Computed values

crystal & space group & case & method & remark & conduction band minimum below the vacuum level [eV] & experiment \\
\hline
MgNa4Te2Cl2 (100) & I4/mmm & d_slab = 11.8 Å & r²SCAN & - & 2.4 & - \\
GeBiSbSe4 & R3m & sheet, 1 layer & r²SCAN+rVV10 & doubtful & 5.7 & - \\
AlGa2Sb3 (11-20) & P3m1 & d_slab = 4.4 Å & LDA & - & 3.8 & - \\
Hg2SSe & P3m1 & (11-20) surface, 4.3 Å film & PW91 & - & 3.8 & - \\
w-aluminum nitride (11-20) & - & d_slab = 9.4 Å & LDA & - & 3.2 & AlN (wurtzite, P63mc): electron affinity = 1.9 eV (298 K) \\
Rb2PdC2 & P-3m1 & (11-20) surface, 10.9 Å film & HSE & - & 1.2 & - \\
germanium arsenide & - & ultrathin sheet & HSE06@PBE & - & 3.4 & - \\
GaTeCl & - & tin on the gallium site (Sn_Ga) in a sheet, 1 of 12 replaced & LDA & - & 5.2 & - \\
ordered InP0.2As0.8 (11-20) & R3m & d_slab = 6.4 Å & r²SCAN & - & 4.4 & - \\
HfTiSe4 & C2/m & sheet, 2 layers & r²SCAN+rVV10 & - & 5.5 & - \\
gallium antimonide & - & (110)-oriented film, around 11 angstroms thick, outermost antimony swapped out for bismuth & PBE+D3(BJ) & - & 3.8 & - \\
rutile stannic oxide (001) & - & d_slab = 4.8 Å & GGA-PBEsol & - & 5.8 & SnO2 (P42/mnm): electron affinity = 4.8 eV \\
H-lanthanum borate (010) & P21/m & d_slab = 7.7 Å & GGA-PBE & - & 2.6 & - \\
ordered In0.5Ga0.5S0.5Se0.5 & R3m & ultrathin sheet, 2-layer stack & PBE+D3 & doubtful & 5.0 & - \\
rock-salt thallium(I) iodide (001) & - & d_slab = 7.1 Å & SCAN & - & 2.6 & TlI (Cmcm): electron affinity = 3 eV (p-type) \\
ordered Hf0.5Ti0.5O2 (100) & C2/m & d_slab = 5.0 Å & GGA-PBEsol & - & 3.3 & - \\
AlBAs2 (11-20) & R3m & d_slab = 3.7 Å & GGA-PBE & - & 4.0 & - \\
Hg2AsI (11-20) & R3m & d_slab = 9.0 Å & GGA-PBEsol & - & 3.9 & - \\
thortveitite-type indium disilicate (110) & - & d_slab = 10.3 Å & HSE06@PBE & - & 4.3 & - \\
β-AlGaO3 (100) & - & d_slab = 17.5 Å & GGA-PBEsol & - & 3.7 & - \\
alpha-germanium (111) & - & slab thickness 13.3 Å, H-passivated & GGA-PBEsol & - & 4.2 & - \\
ordered W0.5Mo0.5S2 & - & ultrathin sheet & HSE & - & 4.0 & - \\
RbK5Cl6 & C2/m & (010) surface, 13.4 Å film & GGA-PBEsol & - & 1.4 & - \\
GaCoNa2O4 (010) & C2/m & d_slab = 5.9 Å & vdW-DF-cx & - & 3.3 & - \\